First-principles data

Ag1 Hg1 I1 S1 (P212121, no. 19), (010)-oriented surface, 3.8 Å film by GW (G₀W₀@PBE) => calculated minimum direct band gap 4.204 eV
Ga2Al3P4As (Imm2), (010) surface, 3.9 Å film by HSE06 => calculated minimum direct band gap 2.894 eV
Bi2 Ca1 O4 (R-3m, no. 166) by HSE06 => calculated minimum direct band gap 3.643 eV, directional harmonic mean hole mass ⟨1/m_h*⟩⁻¹ 1.134 m_0
In3AlAs2Sb2 (P3m1), (11-20) surface, 6.6 Å film by HISS+SOC => calculated minimum direct band gap 1.431 eV
BiIn2SbTe6 (Pm) by PBEsol+D3 (remark: doubtful: the gap is so narrow that the bands may be crossed or inverted) => calculated minimum direct band gap 0.270 eV
In2 Sb4 Sn1 Zn1 (I-42m, no. 121), (100)-oriented surface, 9.6 Å film by HSE06 => calculated minimum direct band gap 0.764 eV
Be1 Cd1 Se2 (Pmn21, no. 31), (100)-oriented surface, 11.7 Å film by HSE06 => calculated minimum direct band gap 2.961 eV
Ge1 In1 O3 (P-31m, no. 162), (10-10)-oriented surface, 9.2 Å film by r²SCAN => calculated minimum direct band gap 1.677 eV
Al3 La1 O6 (C2/c, no. 15), (001)-oriented surface, 5.4 Å film by HSE06 => calculated minimum direct band gap 5.080 eV
strontium disulfide (C2/c, no. 15), (010)-oriented surface, 9.0 Å film by optB88-vdW => calculated minimum direct band gap 1.544 eV
Al4 As2 Ga1 Sb3 (Cm, no. 8) by r²SCAN => calculated minimum direct band gap 1.083 eV
Al1 As3 Ga3 P1 (P3m1, no. 156), (11-20)-oriented surface, 9.9 Å film by r2SCAN+D4 => calculated minimum direct band gap 1.923 eV
As3 Cd4 Na1 (R-3m, no. 166), (11-20)-oriented surface, 4.4 Å film by LDA => calculated minimum direct band gap 0.617 eV
Cl1 H1 S1 Zr1 (R3m, no. 160), isolated sheet, 2 layers by HSE06+D3 => calculated minimum direct band gap 1.731 eV, directional harmonic mean hole mass ⟨1/m_h*⟩⁻¹ 0.564 m_0
tristrontium dibismuthide (P-3m1, no. 164), (11-20)-oriented surface, 5.6 Å film by PBEsol => calculated minimum direct band gap 0.338 eV
Se8 Sn1 Ti2 Zr1 (P2/m, no. 10) by HSE06+D3(BJ) => calculated minimum direct band gap 0.469 eV
SnGeO4 (Pmmm), (100) surface, 7.6 Å film by HISS => calculated minimum direct band gap 3.075 eV
Ca2 Mo1 O5 (C2, no. 5) by MGGAC => calculated minimum direct band gap 3.603 eV
In1 P1 S1 Zn1 (R3m, no. 160), (11-20)-oriented surface, 16.0 Å film by PBEsol => calculated minimum direct band gap 1.280 eV
diphosphorus trisulfide (Pmn21, no. 31), isolated sheet, 2 layers by HSE12s => calculated minimum direct band gap 3.547 eV
bismuth(III) telluride (R3m, no. 160), isolated sheet, 1 layer by GW (G₀W₀@r2SCAN) => calculated minimum direct band gap 1.927 eV; vs lab value: bulk Bi2Te3 (R-3m): smallest direct gap = 0.18 eV
N2 O6 Pd1 (P21/c, no. 14), isolated sheet, 2 layers by r2SCAN+rVV10 => calculated minimum direct band gap 1.882 eV
Ge4 Se3 Te1 (P21/m, no. 11), isolated sheet, 1 layer by HSE12s => calculated minimum direct band gap 1.565 eV
Ca1 Cu2 S2 (P-3m1, no. 164), (11-20)-oriented surface, 3.8 Å film by PBEsol => calculated minimum direct band gap 1.519 eV
Cs1 Cu1 Se1 (Cmcm, no. 63), (100)-oriented surface, 5.4 Å film by HSE06 => calculated minimum direct band gap 2.215 eV
Au1 Sb1 Sn1 Te3 (P21/m, no. 11), (010)-oriented surface, 4.3 Å film by HISS => calculated minimum direct band gap 1.431 eV
zirconium(IV) sulfide (R-3m, no. 166), isolated sheet, 3 layers by vdW-DF3-opt1 => calculated minimum direct band gap 1.554 eV
Hg1 S2 Zn1 (Pmc21, no. 26), (010)-oriented surface, 20.7 Å film by PBEsol+U => calculated minimum direct band gap 0.816 eV
Cd5STe4 (Imm2), (100) surface, 6.7 Å film by HSE06 => calculated minimum direct band gap 2.312 eV
Cl3 Fr1 Tl1, (110) slab, about 8 Å thick, with Br for the outermost Cl by HSEsol => calculated minimum direct band gap 2.640 eV
Na1 Rb1 S1 (P4/nmm, no. 129), (100)-oriented surface, 7.0 Å film by SCAN => calculated minimum direct band gap 2.225 eV
Ga2 In2 S1 Te5 (Cm, no. 8), (010)-oriented surface, 8.3 Å film by optPBE-vdW => calculated minimum direct band gap 1.368 eV